At the DFT-r2SCAN level, a Si–Si defect pair (Si(Ga)–Si(Ga)) in zinc blende GaP (net charge 0 e) shows a q_Bader(P) for one atom 1.8 Å from the defect center of -1.22 e, an average Bader charge of 2 P atoms 2.6 Å from the defect center of -1.02 e, an average Bader charge of 2 Ga atoms 3.3 Å from the defect center of 0.80 e, an average Bader charge of 2 P atoms 3.3 Å from the defect center of -1.02 e, a q_Bader(P) for one atom 3.6 Å from the defect center of -0.77 e and a q_Bader(P) for one atom 3.9 Å from the defect center of -0.80 e. According to DFT-r2SCAN, P in an interstitial position in MoSi2 in I4/mmm, No. 139 (ground-state configuration, P adjacent to 4 Si and 4 Mo) has a partial charge on phosphorus from Bader analysis of -2.20 e and a QTAIM atomic basin volume of P of 16.5 Å3.